Calculations on a Ga atom (with a share of the trapped electrons; neighbours O at 1.86, 1.91 and 1.92 Å; nearest metal Ga at 2.49 Å; 1.53 Å from the defect) at an O vacancy (charge 0; the missing O was bonded to 3 Ga; nearest metals Ga at 1.5 Å, Ga at 1.5 Å, Ga at 2.4 Å, Ga at 2.9 Å and Ga at 3.3 Å) in a-Ga-Zn-O (cation ratio Ga:Zn = 5:1) with HSE06 ΔSCF on r2SCAN geometries (remark: not checked against measurements; a learned potential made the glass) yield a XPS chemical shift ΔEb of the Ga 2p level relative to its mean in the defect-free film of -1.01 eV.
With r2SCAN ΔSCF, we obtain for the complex formed by a nitrogen atom occupying a phosphorus lattice site and a silicon atom occupying a gallium lattice site in zinc-blende GaP (space group No. 216) (charge -1, atom: Ga with 1 N at 1.95 Å and 3 P at 2.35 to 2.42 Å, 2.0 Å from the defect) (remark: such values missed their lab check, which had only other elements; one k-point can split like atoms by about 0.3 eV) a ΔBE(Ga 2p) vs. defect-free bulk of -0.22 eV, a Ga 2p initial-state CLS vs. defect-free bulk of -0.36 eV and a final-state term of the Ga 2p CLS (referenced to the defect-free bulk) of 0.14 eV.
With LAK ΔSCF on r2SCAN geometries, we obtain for a Ga atom (neighbours O at 1.85, 1.87, 1.90 and 1.95 Å; nearest metal Ga at 2.85 Å; 2.15 Å from the defect) at an O vacancy (charge +2; the missing O was bonded to 3 Ga; nearest metals Ga at 2.1 Å, Ga at 2.1 Å, Ga at 2.2 Å, Ga at 3.1 Å and Ga at 3.1 Å) in amorphous Ga2O3 (a-Ga2O3) (remark: not checked against measurements; a learned potential made the glass; without the cell's charged background, about 0.2 eV higher per unit of positive charge) a XPS chemical shift ΔEb of the Ga 2p level relative to its mean in the defect-free film of 0.73 eV.
Calculations on a Ga atom (neighbours O at 1.88, 1.88, 1.89 and 1.95 Å; nearest metal Zn at 3.02 Å; 2.27 Å from the defect) at an O vacancy (charge +2; the missing O was bonded to 1 Ga and 2 Zn; nearest metals Ga at 2.3 Å, Zn at 2.4 Å, Zn at 2.9 Å, Ga at 2.9 Å and Ga at 3.1 Å) in a-Ga-Zn-O (cation ratio Ga:Zn = 1:1) with r2SCAN ΔSCF (remark: not checked against measurements; a learned potential made the glass; without the cell's charged background, about 0.2 eV higher per unit of positive charge) yield a XPS chemical shift ΔEb of the Ga 2p level relative to its mean in the defect-free film of 1.14 eV.